SbAsO3 (Pna21) was studied in r²SCAN, where its crystallographic density D$_x$ equals 4.86 g/cm^3, its E$_{compound}$ − E$_{competing}$ phases equals 31 meV/atom and its cohesion energy equals 4.08 eV per atom.
Within r²SCAN, the zirconium aluminum germanide Zr$_2$AlGe$_2$ (Pmmn) is found to have an average volume per atom of 18.5 A^3/atom.